We ran harmonic transition-state theory on optB88-vdW//rev-vdW-DF2 on CH3CH2C(O)CHCHCHCH(a) → CH3CH2C(O)CHCHCHC(a) + H(a) on the Ru(0001) facet (remark: the same calculation in rev-vdW-DF2 missed its lab check on barriers) and found that its lg(k_fwd/s⁻¹) at 200 °C is 9.8, its lg(k_fwd/s⁻¹) at 300 °C is 10.3, its lg(k_fwd/s⁻¹) at 400 °C is 10.7 and its log10 of the reverse rate constant in s⁻¹ at 300 °C, per site at unit coverages is 7.3.
When the reaction CFO* → CO* + F* on Mo(110) is calculated with harmonic transition-state theory on r2SCAN+rVV10//rev-vdW-DF2 (remark: the same calculation in rev-vdW-DF2 missed its lab check on barriers), the lg(k_fwd/s⁻¹) at 200 °C is 10.5, the lg(k_fwd/s⁻¹) at 300 °C is 10.9, the lg(k_fwd/s⁻¹) at 400 °C is 11.2 and the log10 of the reverse rate constant in s⁻¹ at 300 °C, per site at unit coverages is -2.3.
When the reaction Rh(MeCp)(chd)* + O* → Rh(chd)* + cyclo[C(CH3)(O)CHCHCHCH]* on Rh(111) (chd: 1,3-cyclohexadiene) is calculated with harmonic transition-state theory on optB88-vdW//rev-vdW-DF2 (remark: the same calculation in rev-vdW-DF2 missed its lab check on barriers; the path may rise further; only an estimate, as no saddle converged), the base-10 logarithm of the per-site forward rate constant in s⁻¹ at 200 °C and unit coverages is 9.7, the base-10 logarithm of the per-site forward rate constant in s⁻¹ at 300 °C and unit coverages is 10.1, the base-10 logarithm of the per-site forward rate constant in s⁻¹ at 400 °C and unit coverages is 10.4 and the log10 of the reverse rate constant in s⁻¹ at 300 °C, per site at unit coverages is 0.8.
When the reaction CHCHCH* → CHCCH* + H* on Si-terminated hexagonal MoSi2(10-11) is calculated with harmonic transition-state theory on optB88-vdW//rev-vdW-DF2 (remark: the same calculation in rev-vdW-DF2 missed its lab check on barriers), the lg(k_fwd/s⁻¹) at 200 °C is 0.1, the lg(k_fwd/s⁻¹) at 300 °C is 2.4, the lg(k_fwd/s⁻¹) at 400 °C is 4.0 and the log10 of the reverse rate constant in s⁻¹ at 300 °C, per site at unit coverages is 3.9.
We ran harmonic transition-state theory on RPBE//rev-vdW-DF2 on the elementary step SiH2Cl* → SiHCl* + H* on the Si-terminated (011) surface of MnP-type RhSi (axes b < a < c) and found that its lg(k_fwd/s⁻¹) at 200 °C is 10.1, its lg(k_fwd/s⁻¹) at 300 °C is 10.7, its lg(k_fwd/s⁻¹) at 400 °C is 11.2 and its log10 of the reverse rate constant in s⁻¹ at 300 °C, per site at unit coverages is 9.1.
We ran harmonic transition-state theory on rev-vdW-DF2 on CH3N(CH)CH2CH(CH3)O(a) → CH3N(C)CH2CH(CH3)O(a) + H(a) on the Ni(111) facet (remark: this method missed its lab check on barriers) and found that its lg(k_fwd/s⁻¹) at 200 °C is 12.9, its lg(k_fwd/s⁻¹) at 300 °C is 12.9, its lg(k_fwd/s⁻¹) at 400 °C is 13.0 and its log10 of the reverse rate constant in s⁻¹ at 300 °C, per site at unit coverages is 5.6.
When the reaction RuO3(OH)* → RuO3* + OH* on Ru/Si-terminated CsCl-type RuSi(110) is calculated with harmonic transition-state theory on RPBE//rev-vdW-DF2 (remark: the surface itself rearranges; only an estimate, as no saddle converged; a reactant or product has no intact minimum), the lg(k_fwd/s⁻¹) at 200 °C is 4.1, the lg(k_fwd/s⁻¹) at 300 °C is 5.7 and the lg(k_fwd/s⁻¹) at 400 °C is 6.8.
When dissociation of adsorbed cyclo[CH2CH2CH2CH2CH2CH] into cyclo[CH2CH2CH2CH2CHCH]* and H* on Cu(111) is calculated with harmonic transition-state theory on r2SCAN+rVV10//rev-vdW-DF2 (remark: the same calculation in rev-vdW-DF2 missed its lab check on barriers), the lg(k_fwd/s⁻¹) at 200 °C is 6.6, the lg(k_fwd/s⁻¹) at 300 °C is 7.8, the lg(k_fwd/s⁻¹) at 400 °C is 8.7 and the log10 of the reverse rate constant in s⁻¹ at 300 °C, per site at unit coverages is 4.7.
We ran harmonic transition-state theory on RPBE//rev-vdW-DF2 on the reaction Cu(dmap)2* → Cu(CH3N(CH3)CH2C(CH3)O)(dmap)* + H* on Al-terminated θ-CuAl2(001) precovered with 1.1 dmap per nm² (1.83 nm² cell, dmap: 1-dimethylamino-2-propoxide) (remark: the surface itself rearranges; may be too fast, as any rise to the separated fragments isn't counted) and found that its lg(k_fwd/s⁻¹) at 200 °C is -1.5, its lg(k_fwd/s⁻¹) at 300 °C is 1.1, its lg(k_fwd/s⁻¹) at 400 °C is 2.9 and its log10 of the reactive sticking probability at 300 °C, assuming no blocking by the layer is -4.0.
We ran harmonic transition-state theory on rev-vdW-DF2 on the reaction Al(acac)* → Al* + acac* on Al/Sc-terminated Al3Sc(111) (acac: acetylacetonate) (remark: this method missed its lab check on barriers; DFT didn't follow the whole path) and found that its lg(k_fwd/s⁻¹) at 200 °C is 4.0, its lg(k_fwd/s⁻¹) at 300 °C is 5.3, its lg(k_fwd/s⁻¹) at 400 °C is 6.2 and its log10 of the reverse rate constant in s⁻¹ at 300 °C, per site at unit coverages is 4.6.
We ran harmonic transition-state theory on r2SCAN+rVV10//rev-vdW-DF2 on the reaction Al(N(CH3)2)(iPr-amd)* → Al(iPr-amd)* + N(CH3)2* on Al/Ni-terminated NiAl(110) (iPr-amd: N,N'-diisopropylacetamidinate) (remark: the same calculation in rev-vdW-DF2 missed its lab check on barriers; the saddle has no imaginary mode on a rigid slab; the saddle is mainly another motion than the bond's breaking) and found that its lg(k_fwd/s⁻¹) at 200 °C is 2.5, its lg(k_fwd/s⁻¹) at 300 °C is 4.4, its lg(k_fwd/s⁻¹) at 400 °C is 5.7 and its log10 of the reverse rate constant in s⁻¹ at 300 °C, per site at unit coverages is 9.2.
We ran harmonic transition-state theory on r2SCAN+rVV10//rev-vdW-DF2 on the reaction SiFN(CH3)2* → N(CH3)2* + SiF* on Ni-terminated δ-Ni2Si(100) (axes b < a < c) (remark: the same calculation in rev-vdW-DF2 missed its lab check on barriers) and found that its lg(k_fwd/s⁻¹) at 200 °C is 0.2, its lg(k_fwd/s⁻¹) at 300 °C is 2.5, its lg(k_fwd/s⁻¹) at 400 °C is 4.1 and its log10 of the reverse rate constant in s⁻¹ at 300 °C, per site at unit coverages is 8.2.
When cleavage of chlorine from surface-bound SiH2Cl, with SiH2 and Cl both staying adsorbed, on C54-TiSi2(111) terminated by silicon is calculated with harmonic transition-state theory on r2SCAN+rVV10//rev-vdW-DF2 (remark: the same calculation in rev-vdW-DF2 missed its lab check on barriers), the lg(k_fwd/s⁻¹) at 200 °C is 10.7, the lg(k_fwd/s⁻¹) at 300 °C is 11.0, the lg(k_fwd/s⁻¹) at 400 °C is 11.2 and the log10 of the reverse rate constant in s⁻¹ at 300 °C, per site at unit coverages is 10.6.
We ran harmonic transition-state theory on RPBE//rev-vdW-DF2 on the reaction CH3CH2C* → CH3CHC* + H* on Al-terminated γ-TiAl(110) and found that its lg(k_fwd/s⁻¹) at 200 °C is 2.8, its lg(k_fwd/s⁻¹) at 300 °C is 4.6, its lg(k_fwd/s⁻¹) at 400 °C is 5.8 and its log10 of the reverse rate constant in s⁻¹ at 300 °C, per site at unit coverages is 4.4.
When Co(CH2CHCH2)(CO)3(ads) → Co(CO)3(ads) + CH2CHCH2(ads) on CoSi2(111) with Si termination is calculated with harmonic transition-state theory on rev-vdW-DF2 (remark: this method missed its lab check on barriers; an adsorbed state has a lower form, perhaps behind a barrier; DFT didn't follow the whole path), the lg(k_fwd/s⁻¹) at 200 °C is 3.5, the lg(k_fwd/s⁻¹) at 300 °C is 5.1 and the lg(k_fwd/s⁻¹) at 400 °C is 6.2.
When scission of chemisorbed SiO into O and Si adatoms on Si-terminated NbSi2(10-12) is calculated with harmonic transition-state theory on optB88-vdW//rev-vdW-DF2 (remark: the same calculation in rev-vdW-DF2 missed its lab check on barriers; the surface itself rearranges), the lg(k_fwd/s⁻¹) at 200 °C is 10.1, the lg(k_fwd/s⁻¹) at 300 °C is 10.6, the lg(k_fwd/s⁻¹) at 400 °C is 10.9, the log10 of the reverse rate constant in s⁻¹ at 300 °C, per site at unit coverages is 7.0 and the log10 of the reactive uptake coefficient per gas-surface collision at T = 300 °C is 0.0.